Calculated properties

| Compound | Theory | Remark | Result |
|---|---|---|---|
| gas-phase reaction GaEt3(CO) → GaEt3 + CO | PBE0-D3(BJ) | this method missed its lab check | bond dissociation enthalpy at 298 K 21.7 kJ/mol; ΔS of reaction at T = 298 K and p = 1 bar 128 J/(mol K) |
| gas-phase reaction GeH3(OMe) → GeH2(OMe) + H | ωB97M-V//PBE0-D3(BJ) | - | bond dissociation enthalpy at 298 K 343.0 kJ/mol; ΔG (298 K, 1 bar) 306 kJ/mol; ΔG (500 K, 1 bar) 281 kJ/mol; ΔG (700 K, 1 bar) 255 kJ/mol |